| compound | space group | theory | result | experiment |
|---|---|---|---|---|
| Ga2Ru3Sc | Cmmm, #65 | r2SCAN meta-GGA | NN Ru–Ga separation 2.57 Å; NN Sc–Ru separation 2.65 Å | - |
| CrMnZn2 | Pm, #6 | r2SCAN meta-GGA | atomic volume 14.1 Å³ per atom | - |
| NiPt3 | P63/mmc, #194 | r2SCAN meta-GGA | shortest Pt–Pt bond length 2.69 Å; NN Ni–Pt separation 2.71 Å | - |
| CuF6Sr2 | Pba2, #32 | r2SCAN+U | convex hull distance ΔE_hull 36 meV per atom; crystallographic density Dx 4.35 g/cc | CuF6Sr2 (P-4b2): density = 4.29 g/cm³ (powder, direct density measurement) |
| Sc2Mg | C2/m | r2SCAN meta-GGA | mean atoms-in-molecules (AIM) basin volume for Sc 20.3 Å³; mean atoms-in-molecules (AIM) basin volume for Mg 23.7 Å³ | - |
| AmB4Fe3O12 | C2, #5 | r2SCAN+U | electron band mass 24.00 m₀ | - |
| EuNaO7P2 | P21/c, #14 | r2SCAN meta-GGA | B0 79 GPa | - |
| Co2Si7Y3 | Amm2, #38 | r2SCAN meta-GGA | mean atoms-in-molecules (AIM) basin volume for Y 14.4 Å³; mean atoms-in-molecules (AIM) basin volume for Co 14.9 Å³; mean atoms-in-molecules (AIM) basin volume for Si 17.9 Å³ | - |
| BaGeK2Se4 | I-42m, #121 | r2SCAN+rVV10 | conduction-band effective mass parallel to the ab plane 0.60 m₀; effective mass of electrons along the crystallographic c axis 0.41 m₀ | - |
| Ni3PtSi4Zr2 | P-4m2, #115 | HSE06 hybrid DFT | calculated band gap 0.00 eV | - |
| AuBa3Ca | Pm-3m, #221 | r2SCAN meta-GGA | average Ba Bader charge 0.92 e; average Ca Bader charge -1.06 e; average Au Bader charge -1.70 e | - |
| At2GeSc2 | R-3m, #166 | r2SCAN+rVV10 | B0 32 GPa | - |
| RbCe2Cl6 | C2/c | HSE06 hybrid DFT | calculated direct band gap 1.14 eV | - |
| O6Rb3TmY2 | C2/m, #12 | r2SCAN meta-GGA | mean atoms-in-molecules (AIM) basin volume for Rb 22.7 Å³; mean atoms-in-molecules (AIM) basin volume for Tm 12.7 Å³; mean atoms-in-molecules (AIM) basin volume for Y 12.8 Å³; mean atoms-in-molecules (AIM) basin volume for O 15.9 Å³ | - |
| Ca4Ni3In16 | P4/mmm | r2SCAN meta-GGA | interband contribution to ε2 at 3 eV 11; interband contribution to ε2 at 5 eV 4.7 | - |
| Ge4IrPt | I41/amd, #141 | r2SCAN meta-GGA | average Ir Bader charge -1.03 e; average Pt Bader charge -1.06 e; average Ge Bader charge 0.52 e | - |